* radium gadolinium tungsten oxide (Ra2GdWO6) in P6_3/mmc: HSE06 mass density 9.06 g/cm^3
* manganese uranium nitride (MnU2N3) in Immm: r2SCAN mass density 12.26 g/cm^3, energy above the lowest-energy combination of other phases 2 meV atom⁻¹, atomization energy per atom 6.14 eV atom⁻¹, density of states at the Fermi energy 0.53 per eV per atom; vs experiment: density = 12.587 g/cm³ (from lattice constants)
* K2MnIrO6 in Fm-3m: r2SCAN mass density 6.18 g/cm^3, atomization energy per atom 4.31 eV atom⁻¹, density of states at the Fermi energy 0.27 per eV per atom
* LiSrN in P42/mmc: r2SCAN mass density 3.34 g/cm^3, energy above the lowest-energy combination of other phases -15 meV atom⁻¹, atomization energy per atom 3.33 eV atom⁻¹
* U3P2S2 in I-4: r2SCAN mass density 9.42 g/cm^3, energy above the lowest-energy combination of other phases 32 meV atom⁻¹, atomization energy per atom 5.71 eV atom⁻¹, density of states at the Fermi energy 0.67 per eV per atom
* PrYS3 in R32: r2SCAN mass density 3.99 g/cm^3, energy above the lowest-energy combination of other phases 65 meV atom⁻¹
* intermetallic Mn2CoAl3 in P4/mmm: r2SCAN mass density 5.32 g/cm^3, energy above the lowest-energy combination of other phases 14 meV atom⁻¹, atomization energy per atom 4.04 eV atom⁻¹, density of states at the Fermi energy 0.37 per eV per atom
* intermetallic Mn2CoSn3 in Cmmm: r2SCAN mass density 7.54 g/cm^3, atomization energy per atom 3.53 eV atom⁻¹, density of states at the Fermi energy 0.61 per eV per atom
* CaAlBO4 in I-4: PBE mass density 2.82 g/cm^3, atomization energy per atom 6.29 eV atom⁻¹
* intermetallic Li3In2GaSn3 in Imm2: r2SCAN mass density 5.18 g/cm^3, atomization energy per atom 2.74 eV atom⁻¹, density of states at the Fermi energy 0.032 per eV per atom
* intermetallic SrAg2 in P6/mmm: r2SCAN mass density 6.30 g/cm^3, energy above the lowest-energy combination of other phases 15 meV atom⁻¹, atomization energy per atom 2.78 eV atom⁻¹, density of states at the Fermi energy 0.37 per eV per atom
* Hf3O4NCl in P-3m1: PBE mass density 8.68 g/cm^3, energy above the lowest-energy combination of other phases 80 meV atom⁻¹, atomization energy per atom 7.11 eV atom⁻¹
* trigonal bismuth phosphate: PBE mass density 5.32 g/cm^3, energy above the lowest-energy combination of other phases -79 meV atom⁻¹, atomization energy per atom 5.00 eV atom⁻¹; vs experiment: density = 5.534 g/cm³ (ximengite, X-ray)
* YFe6Al6 in Immm: r2SCAN mass density 5.27 g/cm^3, energy above the lowest-energy combination of other phases -1 meV atom⁻¹, atomization energy per atom 4.46 eV atom⁻¹, density of states at the Fermi energy 0.45 per eV per atom
* zirconium diiodide (ZrI2) in P31m: r²SCAN+D3 mass density 5.78 g/cm^3
* K2SeO3 in P63: PBE mass density 2.85 g/cm^3, energy above the lowest-energy combination of other phases 18 meV atom⁻¹, atomization energy per atom 3.75 eV atom⁻¹; vs experiment: K2SeO3 (phase not stated): density = 2.851 g/cm³
* kappa-Co3AlC in Pm-3m: r2SCAN mass density 6.97 g/cm^3, energy above the lowest-energy combination of other phases 111 meV atom⁻¹, atomization energy per atom 5.18 eV atom⁻¹, density of states at the Fermi energy 0.35 per eV per atom
* LaGdAu in I4mm: r2SCAN mass density 9.48 g/cm^3, energy above the lowest-energy combination of other phases 40 meV atom⁻¹, atomization energy per atom 4.37 eV atom⁻¹, density of states at the Fermi energy 0.75 per eV per atom
* CsV2OS2 in P4/mmm: r2SCAN mass density 4.38 g/cm^3, energy above the lowest-energy combination of other phases -81 meV atom⁻¹, atomization energy per atom 4.91 eV atom⁻¹, density of states at the Fermi energy 0.22 per eV per atom
* TlInS2-III in P63/mmc: r2SCAN mass density 6.59 g/cm^3, energy above the lowest-energy combination of other phases -34 meV atom⁻¹, atomization energy per atom 3.30 eV atom⁻¹
* intermetallic Li2CaSn in Fm-3m: HSE06 mass density 3.46 g/cm^3
* ordered Rb0.5Na0.5Sn in P2_1/c: r2SCAN mass density 3.51 g/cm^3, energy above the lowest-energy combination of other phases 29 meV atom⁻¹, atomization energy per atom 2.39 eV atom⁻¹
* magnesium tin fluoride (MgSn2F6) in P-1: r2SCAN mass density 3.45 g/cm^3, atomization energy per atom 4.31 eV atom⁻¹
* OsO4 in C2/c: r2SCAN mass density 5.23 g/cm^3, energy above the lowest-energy combination of other phases -174 meV atom⁻¹, atomization energy per atom 4.92 eV atom⁻¹; vs experiment: density = 4.906 g/cm³ (monoclinic, 295 K)
* K3Au3PbPo in R3m: r²SCAN+rVV10 mass density 7.67 g/cm^3, energy above the lowest-energy combination of other phases 122 meV atom⁻¹, atomization energy per atom 2.90 eV atom⁻¹
* PbCl2-type europium(II) fluoride: r2SCAN mass density 7.15 g/cm^3, energy above the lowest-energy combination of other phases 6 meV atom⁻¹, atomization energy per atom 5.40 eV atom⁻¹; vs experiment: EuF2 (cubic, Fm-3m): density = 6.495 g/cm³
* Be2BPN4 in Pmn21: r2SCAN mass density 3.33 g/cm^3, energy above the lowest-energy combination of other phases 60 meV atom⁻¹, atomization energy per atom 5.70 eV atom⁻¹
* barium zinc germanide (BaZn2Ge2) in I4/mmm: r²SCAN+rVV10 mass density 6.46 g/cm^3, energy above the lowest-energy combination of other phases -43 meV atom⁻¹, atomization energy per atom 3.21 eV atom⁻¹, density of states at the Fermi energy 0.15 per eV per atom
* lanthanum magnesium aluminum oxide (LaMgAlO4) in I4mm: r2SCAN mass density 5.21 g/cm^3, atomization energy per atom 6.12 eV atom⁻¹
* sodium thorium sulfide (Na2ThS3) in P-3m1: r²SCAN+rVV10 mass density 5.07 g/cm^3, atomization energy per atom 4.72 eV atom⁻¹
* cesium lutetium antimonide (Cs3LuSb2) in Ibam: r2SCAN mass density 4.53 g/cm^3, atomization energy per atom 2.71 eV atom⁻¹
* beryllium indium sulfide (BeIn2S4) in Fd-3m: PBE mass density 4.30 g/cm^3, energy above the lowest-energy combination of other phases 105 meV atom⁻¹, atomization energy per atom 3.54 eV atom⁻¹